Simulation summary

With GGA-PBEsol, we obtain for SrPbSe2 [R-3m] (remark: without LO-TO splitting) a highest-frequency Γ mode without LO–TO splitting of 146 cm^-1.